First-principles data

crystal, space group, case, functional, remark, result
hafnium platinum sulfide (HfPtS₄), "P2/m, monoclinic", -, PBE+D3(BJ), doubtful, direction-averaged optical dielectric constant 12.47; n_∞ (orientational average) 3.531
AlBN₂, "P6̄m2, hexagonal", at 2 GPa, LDA, -, direction-averaged optical dielectric constant 4.935